Computed values

Pd8Cu2In [C2/m]
functional: r²SCAN
imaginary part of the dielectric constant due to interband transitions at 3 eV: 11
imaginary part of the dielectric constant due to interband transitions at 5 eV: 5.6

tetragonal Sc5Ru4Pd [P4/mmm]
functional: r²SCAN
imaginary part of the dielectric constant due to interband transitions at 3 eV: 13
imaginary part of the dielectric constant due to interband transitions at 5 eV: 12